Simulation summary

| Formula | System | Functional | Remark | Result |
|---|---|---|---|---|
| amorphous SiO₂ surface at a coverage of 4.1 OH per nm² | C atom (bonded to 3 H and In; C-In 2.16 Å) of intact adsorbed InMe3, adsorbed at a surface density of 0.69 × 10¹⁴ per cm² | HSE06 ΔSCF on r2SCAN+rVV10 geometries | not checked against measurements; one small patch, and a learned potential made the glass; the surface is metastable, as it has a lower form | chemical shift ΔEb of the C 1s core level relative to C with 3 H and one In as bonded neighbours in an isolated In(CH3)3 molecule -0.71 eV |
| hydroxylated monoclinic HfO2(-111), with 2.3 terminal OH and 2.3 bridging OH per nm² | C atom (bonded to 3 H and N; one of 2 alike) of intact adsorbed SiMe3(NMe2), coverage 0.76 per nm² | r2SCAN ΔSCF on r2SCAN+rVV10 geometries | not checked against measurements | ΔEB(C 1s) relative to C bound to one N and 3 H in gaseous (CH3)3SiN(CH3)2 -0.68 eV; initial-state C 1s binding-energy shift vs. C bound to 3 H and N in gas-phase (dimethylamino)trimethylsilane (DMATMS) 0.63 eV; core-hole screening contribution to the C 1s BE shift with respect to C bonded to 3 H and one N in the free Me3SiNMe2 molecule -1.31 eV |
| Ru(0001) with 1 ML of H in fcc sites | C atom (in C9H24NO3Si, which has no bond to the surface; bonded to 3 H and C; one of 3 alike) of reacted (3-aminopropyl)triethoxysilane (turned into C9H24NO3Si (with H from the slab, with no bond to the surface)), adsorbed at a surface density of 0.63 × 10¹⁴ per cm² | r2SCAN ΔSCF on r2SCAN+rVV10 geometries | not checked against measurements; other products may be lower; the hole is probably overscreened in this small cell | core-level C 1s binding-energy shift (relative to C bonded to 3 H and C in gaseous APTES, after adding the adsorbate-free surface's work function) 0.10 eV; final-state (screening) part of the C 1s shift (relative to C bonded to 3 H and C in gaseous APTES, after adding the adsorbate-free surface's work function) -1.47 eV |
| dimerized Si(100) (2×1) fully covered by OH/H pairs, one per dimer, with the OH groups in line along one side of the row | C atom (in C7H6O; bonded to 3 C) of reacted benzaldehyde (inserted into a surface Si-Si bond), adsorbed at a surface density of 0.85 × 10¹⁴ per cm² | r2SCAN ΔSCF on r2SCAN+rVV10 geometries | not checked against measurements; other products may be lower | core-level C 1s binding-energy shift (relative to C bonded to 3 C in gaseous benzaldehyde) -1.69 eV; initial-state part of the C 1s shift (relative to C bonded to 3 C in gaseous benzaldehyde) -0.19 eV; final-state (screening) part of the C 1s shift (relative to C bonded to 3 C in gaseous benzaldehyde) -1.50 eV |
| clean (110) surface of molybdenum | C atom (bonded to 3 H and N; one of 6 alike) of intact adsorbed ZrCp(NMe2)3, adsorbed at a surface density of 0.89 × 10¹⁴ per cm² | r2SCAN ΔSCF on r2SCAN+rVV10 geometries | not checked against measurements | C 1s photoemission binding-energy shift ΔEb from the C site bonded to 3 H and N in the gas-phase (C5H5)Zr(NMe2)3 precursor, corrected by adding the surface's pre-adsorption work function -0.35 eV; initial-state part of the C 1s shift (relative to C bonded to 3 H and N in gaseous ZrCp(NMe2)3, after adding the adsorbate-free surface's work function) 2.21 eV; final-state (screening) part of the C 1s shift (relative to C bonded to 3 H and N in gaseous ZrCp(NMe2)3, after adding the adsorbate-free surface's work function) -2.56 eV |